DFT results

strontium magnesium arsenide SrMg2As2 (P-3m1), C incorporated on the As sublattice (C_As) by HSE06 (remark: further charges may be stable) -> (−/0) charge transition level above the VBM 0.45 eV, (−/0) charge transition level below the CBM 1.50 eV